| compound | space group | case | functional | remark | result |
|---|---|---|---|---|---|
| SrCaPt8B2 | P6/mmm | - | HLE17 | - | DOS near E_F (about ±0.4 eV) 0.380 states/eV per atom |
| Cd5STe4 | C2/m | - | r2SCAN meta-GGA | - | DOS near E_F (about ±0.4 eV) 0.275 states/eV per atom |
| NaOsO3(100) | Pnma | 10.7 Å slab | vdW-DF-cx | - | DOS near E_F (about ±0.4 eV) 0.421 states/eV per atom |
| Zr2PtNiGe4 | Pm | - | HSEsol | - | DOS near E_F (about ±0.4 eV) 0.333 states/eV per atom |
| HfZr2Ti3N6 | P2/m | - | DFT (PBEsol) | - | DOS near E_F (about ±0.4 eV) 0.414 states/eV per atom |
| TiSn3S4Te4 | C2/m | neutral Te vacancy (next to 2 Sn, 1 Te and 1 Ti), supercell size: 36 atoms | HSE06 hybrid DFT | - | DOS near E_F (about ±0.4 eV) 0.212 states/eV per atom |
| Cu2Sb-type MnAlGe | P4/nmm | In substituting for Ge, 1 in 8 | r2SCAN meta-GGA | - | DOS near E_F (about ±0.4 eV) 0.369 states/eV per atom; degree of spin polarisation around E_F 17.62 %; net spin magnetic moment per cell 18.31 μB; maximum spin magnetic moment on a single atom 2.614 μB |
| Ta3Ru | Pm-3n | - | optB86b-vdW | - | DOS near E_F (about ±0.4 eV) 0.640 states/eV per atom |
| CoNiInSb | Pmma | - | DFT-LDA | - | DOS near E_F (about ±0.4 eV) 0.727 states/eV per atom; degree of spin polarisation around E_F -31.29 %; maximum spin magnetic moment on a single atom 0.917 μB |
| HfCoPdIn | F-43m | Ni atom occupying a Pd lattice site, substituted fraction x = 1/8 | TM | - | DOS near E_F (about ±0.4 eV) 0.514 states/eV per atom; net spin magnetic moment per cell 12.9 μB; maximum spin magnetic moment on a single atom 1.455 μB |
| D022 NbAl3 | I4/mmm | Cd substituting for Nb, 20% Cd | SCAN+rVV10 | - | DOS near E_F (about ±0.4 eV) 0.326 states/eV per atom |
| La3Ni7Cu2 | C2/m | - | HSE06 hybrid DFT | - | DOS near E_F (about ±0.4 eV) 0.424 states/eV per atom |
| YSi3 | I4/mmm | - | HSE06 hybrid DFT | - | DOS near E_F (about ±0.4 eV) 0.306 states/eV per atom |
| InGa2B2Sb5 | Cm | neutral Ga vacancy (site 2 of 2), supercell size: 30 atoms | N12 | - | DOS near E_F (about ±0.4 eV) 0.241 states/eV per atom |
| MgRuCoSi | F-43m | - | SOGGA | - | DOS near E_F (about ±0.4 eV) 0.677 states/eV per atom |
| HfZr3CN3 | Pm-3m | neutral antisite N on the C sublattice, supercell size: 32 atoms | r2SCAN+rVV10 | - | DOS near E_F (about ±0.4 eV) 0.299 states/eV per atom |
| Ag4Au4Al | Cm | - | r2SCAN+D3(BJ)-ATM+SOC | - | DOS near E_F (about ±0.4 eV) 0.284 states/eV per atom |
| Hf4Zr2TiN7 | R3m | C atom occupying a N lattice site (site 4 of 7), 4.76% C doping | HSE06 hybrid DFT | - | DOS near E_F (about ±0.4 eV) 0.261 states/eV per atom |
| CsUTiTe5 | Pmma | - | MVS | - | DOS near E_F (about ±0.4 eV) 0.413 states/eV per atom; degree of spin polarisation around E_F 27.88 %; maximum spin magnetic moment on a single atom 2.485 μB |
| LaRhSn5 | P4/mmm | Ga atom occupying a Sn lattice site (11-fold site), substituted fraction x = 1/20 | r2SCAN meta-GGA | doubtful: the cells may differ in a second way, such as a distortion that only some of them made, so their differences needn't come from the stated change | DOS near E_F (about ±0.4 eV) 0.350 states/eV per atom |
| MgZnBi | - | sheet | DFT (PBEsol) | - | DOS near E_F (about ±0.4 eV) 0.231 states/eV per atom |
| Sn3Ge7Si6 | Cm | neutral Sn vacancy (site 2 of 3), supercell size: 32 atoms | EV93 | - | DOS near E_F (about ±0.4 eV) 0.162 states/eV per atom |
| MgRh2NiC | P4/mmm | neutral Rh vacancy, supercell size: 30 atoms | HSE06 hybrid DFT | doubtful: the average over energy may be far from the value at the Fermi level itself, and can even change the other way | DOS near E_F (about ±0.4 eV) 0.216 states/eV per atom |
| Nb4Mo3Ir | Pmmm | - | MS1 | - | DOS near E_F (about ±0.4 eV) 0.589 states/eV per atom |
| Ba5Ag3 | P6_3/mcm | Ca atom occupying a Ba lattice site (14-fold site), substituted fraction x = 1/20 | DFT (PBEsol) | - | DOS near E_F (about ±0.4 eV) 0.963 states/eV per atom |
| AgCu4Al3 | P3m1 | Au atom occupying a Cu lattice site (next to 6 Al and 6 Cu), 6.25% Au doping | r2SCAN+SOC | - | DOS near E_F (about ±0.4 eV) 0.277 states/eV per atom |
| Pt6AuCu5 | Immm | - | HSE06 hybrid DFT | - | DOS near E_F (about ±0.4 eV) 0.530 states/eV per atom |
| LaRh3Ga2 | P6/mmm | Hg substituting for Ga, 16.7% Hg | HSE06 hybrid DFT | - | DOS near E_F (about ±0.4 eV) 0.391 states/eV per atom |
| Au6AgIn2Sb | Cm | neutral Au vacancy (next to 1 Ag, 5 Au, 3 In and 1 Sb), supercell size: 30 atoms | r2SCAN meta-GGA | - | DOS near E_F (about ±0.4 eV) 0.309 states/eV per atom |
| TaNb3S8 | R3m | - | DFT-LDA | doubtful: the cells may differ in a second way, such as a distortion that only some of them made, so their differences needn't come from the stated change | DOS near E_F (about ±0.4 eV) 0.669 states/eV per atom |
| C11b Cr2Al | I4/mmm | Cu substituting for Cr, 1 in 18 | r2SCAN+rVV10 | - | DOS near E_F (about ±0.4 eV) 0.663 states/eV per atom |
| LaSc3Zn4 | P4/mmm | - | MS-PBEl | - | DOS near E_F (about ±0.4 eV) 0.859 states/eV per atom |